DFT results

r²SCAN+rVV10 predicts that the reaction CH3* + H* → CH4(g) (recombinative desorption) at two bonded surface atoms (Ga-CH3 and As-H) on otherwise uncovered (110) GaAs at a lateral lattice strain of +1.5% (slab model with a 1.39 nm² lateral cell) has a transition-state interatomic distance of the C–H bond made in the reaction of 1.58 Å, a TS bond length of the Ga–C bond that is cleaved of 2.13 Å, a TS bond length of the As–H bond that is cleaved of 1.83 Å and a lower bound on the TS imaginary frequency of 1141 cm⁻¹.